First-principles data

* Lu₂Hf₃S₉ (space group C2/m): r²SCAN+D4 shear modulus 25 GPa, Young's modulus 61 GPa
* ZrNb₂C₃ (space group C2/m): r2SCAN volume 11.8 Å³/atom
* CuCo₇(TeO₄)(SO₄)₇ (space group P1): r²SCAN+U volume 11.4 Å³/atom
* Li₄Ta₃NbO₁₂ (space group R3), (101̄7) facet: r2SCAN surface energy 1.32 J/m2